Pd2Al3 [#164], free-standing [0001] nanowire (d = 0.63 nm), 10 atoms/cell, cell formula Al6Pd4 by DFT-r2SCAN (remark: not checked against measurements) -> excess energy over the bulk crystal (0 K) 1.072 eV/atom, excess energy per nominal surface area (0 K) 1.69 J/m²
rhenium [#194], unsupported (10-11) film with a thickness of 2.95 nm, made, slab of 28 atomic layers cleaved to leave Re 0.35 Å above the underlying plane on each face by PBEsol on rescaled r2SCAN geometries (remark: not checked against measurements) -> excess energy over the bulk crystal (0 K) 0.229 eV/atom, excess energy per nominal surface area (0 K) 3.70 J/m²
Nb3Al [Pm-3n], free-standing 0.46 nm thick (100) film, 3 atomic layers, both faces Al/Nb-terminated by PBEsol on rescaled r2SCAN geometries (remark: not checked against measurements) -> excess energy over the bulk crystal (0 K, surplus atoms referred to Al metal) 1.036 eV/atom, excess energy per nominal surface area (0 K, surplus atoms referred to Al metal) 2.18 J/m²
tantalum disilicide [#180], unsupported (0001) film with a thickness of 2.4 nm, made, 11-atomic-layer-thick film by RPBE on rescaled r2SCAN geometries (remark: not checked against measurements) -> excess energy over the bulk crystal (0 K) 0.167 eV/atom, excess energy per nominal surface area (0 K) 2.19 J/m²
NbP [I41md], free-standing 1.71 nm diameter [100] nanowire, 48 atoms per repeat, as Nb24P24 by RPBE on rescaled r2SCAN geometries (remark: not checked against measurements) -> excess energy over the bulk crystal (0 K) 0.465 eV/atom, excess energy per nominal surface area (0 K) 1.97 J/m²
platinum dialuminide [#225], unsupported (100) film with a thickness of 3.15 nm, made, atomic layers: 21, termination: Al on both faces by RPBE on rescaled r2SCAN geometries (remark: not checked against measurements) -> excess energy over the bulk crystal (0 K, surplus atoms referred to Al metal) 0.085 eV/atom, excess energy per nominal surface area (0 K, surplus atoms referred to Al metal) 1.22 J/m²
PdSi [Pnma], free-standing 0.73 nm diameter [100] nanowire, 16 atoms per repeat, as Pd8Si8 by RPBE on rescaled r2SCAN geometries (remark: not checked against measurements; partly reconstructed from the ideal cut) -> excess energy over the bulk crystal (0 K) 0.566 eV/atom, excess energy per nominal surface area (0 K) 1.10 J/m²
titanium(III) nitride [#225], free-standing [100] nanowire (d = 1.6 nm), 90 atoms/cell, cell formula Ti45N45 by DFT-r2SCAN (remark: not checked against measurements) -> excess energy over the bulk crystal (0 K) 0.291 eV/atom, excess energy per nominal surface area (0 K) 1.97 J/m²
hafnium disilicide [#63], free-standing [001] nanowire (d = 1.3 nm), 30 atoms/cell, cell formula Hf10Si20 by DFT-r2SCAN (remark: not checked against measurements) -> excess energy over the bulk crystal (0 K) 0.578 eV/atom, excess energy per nominal surface area (0 K) 1.87 J/m²
zirconium(III) nitride [#225], free-standing [100] nanowire (d = 0.45 nm), 6 atoms/cell, cell formula Zr3N3 by DFT-r2SCAN (remark: not checked against measurements; magnetic here, unlike the bulk, perhaps spuriously) -> excess energy over the bulk crystal (0 K) 1.615 eV/atom, excess energy per nominal surface area (0 K) 2.41 J/m²
Cu2Al3 [#164], unsupported (11-20) film with a thickness of 1.43 nm, made, 7-atomic-layer-thick film by RPBE on rescaled r2SCAN geometries (remark: not checked against measurements) -> excess energy over the bulk crystal (0 K) 0.107 eV/atom, excess energy per nominal surface area (0 K) 0.81 J/m²
ditantalum silicide [#140], unsupported (100) film with a thickness of 1.03 nm, made, atomic layers: 10, termination: Si on both faces by PBEsol on rescaled r2SCAN geometries (remark: not checked against measurements) -> excess energy over the bulk crystal (0 K, surplus atoms referred to diamond Si) 0.437 eV/atom, excess energy per nominal surface area (0 K, surplus atoms referred to diamond Si) 2.26 J/m²